{"formula": "Br4 In1 Rb2 Tl1", "sg": "P2/m", "xc": "RS-DDH", "calculated band gap [eV]": 4.48}
{"formula": "Hg1 Mg1 S2", "sg": "P3m1", "xc": "DFT (PBEsol)", "volume [Å³ per atom]": 24.0}
{"formula": "Mg1 Mo1 N2", "sg": "P63/mmc", "case": "+1.6% biaxial strain in the (11-20) plane", "xc": "DFT (r2SCAN)", "calculated band gap [eV]": 0.90}
{"formula": "C3 Ge1 Si1", "sg": "R-3m", "xc": "rVV10", "remark": "without LO-TO splitting", "top optical phonon [cm⁻¹]": 1147}
{"formula": "Cu1 O6 Sc3", "sg": "P-1", "xc": "DFT (PBEsol)", "volume [Å³ per atom]": 10.7}
{"formula": "Rh5 Ta3", "sg": "Cmmm", "case": "+1.6% biaxial strain in the (001) plane, other dimensions held", "xc": "DFT (r2SCAN)", "remark": "without LO-TO splitting", "top optical phonon [cm⁻¹]": 197}
{"formula": "SrCuSn2Si", "sg": "I4mm", "xc": "HSE12s", "volume [Å³ per atom]": 23.3}
{"formula": "S1 Se3 Si4 Zr4", "sg": "I4mm", "xc": "DFT-LDA", "energy of formation [eV per atom]": -1.24}